Simulation summary

formula	system	method	remark	result
CH₃C(CH)CH₃_ads on ruthenium (0001)	-	r2SCAN+rVV10//rev-vdW-DF2	the same calculation in rev-vdW-DF2 missed its lab check	formation energy (reference species: CH₄(g), H₂(g)) 2.23 eV
N_O defect in a-In-Zn-O (In/Zn = 1/1)	site-averaged, Fermi level at the conduction band minimum (n-type limit), ½N₂ and ½O₂ references	HSE06	a learned potential made the glass; not checked against measurements, and a related check on crystals missed; a single hole may be bound too weakly	defect formation energy E^f[X^q] for q = 0 4.71 eV
near-interfacial O_i defect in an a-Al₂O₃/a-InGaZn₄O₇ stack	d = 5.4 Å from interface 2 into a-Al₂O₃, bonding: 1 O (q = +2), 4 Al (q = -2), E_F = VBM of a-InGaZn₄O₇, reference: molecular O₂	r2SCAN	one site in one model; the defect moves or rebonds away from this site; not checked against measurements	E^f (q = 0) 0.77 eV
C2H5 adsorbed on Si-terminated tetragonal WSi2(112)	-	r2SCAN+rVV10//rev-vdW-DF2	the same calculation in rev-vdW-DF2 missed its lab check	formation energy (reference species: CH₄(g), H₂(g)) 0.18 eV
H_i in a-InGaZnO₄	average for 6 sites where 2 In and 1 Ga surround the hydroxyl oxygen, Fermi energy at the conduction band edge, chemical potential set by ½H₂	HSE06	a learned potential made the glass; not checked against measurements	defect formation energy E^f[X^q] for q = +1 -0.47 eV
atomic H on Ir(211)	-	r2SCAN+rVV10//rev-vdW-DF2	the same calculation in rev-vdW-DF2 missed its lab check	E_form (ref. H₂(g)) -0.91 eV
adsorbed CCHC on Rh(111) with preadsorbed O at 13.9 atoms/nm²	lateral cell area: 1.01 nm²	rev-vdW-DF2	this method missed its lab check on clean surfaces; the surface itself rearranges; the layer rearranges into a higher form than its reference, and a lower one may exist; an adsorbed state may be short-lived	formation energy (reference species: CH₄(g), H₂(g)) 7.35 eV; E_ads − E_ads(clean surface), positive if weaker 3.50 eV
the Mo vacancy on bcc Mo(111)	ideal cut	r2SCAN	not checked against measurements; this ideal face wouldn't be stable in equilibrium	formation energy relative to the bulk 0.66 eV
amorphous indium gallium zinc oxide (In:Ga:Zn = 10:1:1 in atomic ratio) with interstitial chlorine	site where it relaxes to chloride at q = -1, with Cl–In bonds of 2.48 and 2.51 Å, Fermi level at the CBM, referenced to ½Cl₂	DD-PBE0	a learned potential made the glass; not checked against measurements; one site in one model; includes a lasting rearrangement of the glass	defect formation energy E^f[X^q] for q = -1 -1.21 eV
CuH_ads on copper (111)	-	RPBE//rev-vdW-DF2	the same calculation in rev-vdW-DF2 missed its lab check	formation energy from bulk Cu and gaseous H₂ 0.88 eV
Al(CH3CH(CH3)O)Cl adsorbed on Al-terminated γ-TiAl(110)	-	RPBE//rev-vdW-DF2	the same calculation in rev-vdW-DF2 missed its lab check	E_f [Al(s)/CH₄(g)/H₂O(g)/HCl(g)/H₂(g) references] -0.22 eV
Mo(CO)₄ adsorbed on the Mo/N-terminated (001) surface of β-Mo₂N	-	optB88-vdW//rev-vdW-DF2	the same calculation in rev-vdW-DF2 missed its lab check; a bond is so stretched that an adsorbate may be little more than its pieces; a ligand is bound by another atom than usual	formation energy taking Mo(s), CH₄(g), H₂O(g) and H₂(g) as the reference states 4.49 eV